Computed values

Q: What does DFT-HSE06 give for F on O's site next to a vacancy of Mg in MgO (Fm-3m) (charge +2, spin 3/2, about C2v symmetry, nucleus: Mg with 6 O at 2.00 to 2.25 Å, 2.25 Å from the atom with the most spin, mean of 2 alike) (remark: HSE06, which gave the structure, may spread the hole too far; the isotropic part lacks core polarization)?
A: The ²⁵Mg principal hyperfine coupling constant of smallest magnitude is 1.44 MHz, the magnesium-25 hyperfine interaction along the principal axis of second-strongest coupling is 2.21 MHz and the ²⁵Mg principal hyperfine coupling constant of largest magnitude is 2.21 MHz.

Task: estimate the DFT-HSE06 result for the Mg_B–C_N pair in BN (F-43m, cubic) (charge +1, spin 1/2, about C1 symmetry, nucleus: Mg with 3 N at 1.86 to 1.93 Å and 1 C at 1.92 Å, part of the defect, 1.93 Å from the atom with the most spin) (remark: probably depends on the cell's size; the isotropic part lacks core polarization).
Answer: ²⁵Mg principal hyperfine coupling constant of smallest magnitude 6.43 MHz, magnesium-25 hyperfine interaction along the principal axis of second-strongest coupling 13.1 MHz and ²⁵Mg principal hyperfine coupling constant of largest magnitude 13.4 MHz

Task: estimate the DFT-HSE06 result for the Mg_Si–B_Si pair in 4H-CSi (4H polytype, charge 0, spin 3/2, on the quasi-cubic site of Si and the quasi-cubic site of Si, about C1 symmetry, nucleus: Mg with 4 C at 2.12 to 2.16 Å, part of the defect, 2.12 Å from the atom with the most spin) (remark: the ground state is unsure; the isotropic part lacks core polarization).
Answer: ²⁵Mg principal hyperfine coupling constant of smallest magnitude 7.36 MHz, magnesium-25 hyperfine interaction along the principal axis of second-strongest coupling 8.21 MHz and ²⁵Mg principal hyperfine coupling constant of largest magnitude 8.43 MHz

Task: estimate the DFT-HSE06 result for the Mg_Al–B_Al pair in wurtzite AlN (P63mc, hexagonal) (charge +1, spin 1, about Cs symmetry, nucleus: Mg with 4 N at 1.99 to 2.35 Å, part of the defect, 2.88 Å from the atom with the most spin) (remark: the isotropic part lacks core polarization).
Answer: ²⁵Mg principal hyperfine coupling constant of smallest magnitude 2.83 MHz, magnesium-25 hyperfine interaction along the principal axis of second-strongest coupling 5.06 MHz and ²⁵Mg principal hyperfine coupling constant of largest magnitude 5.17 MHz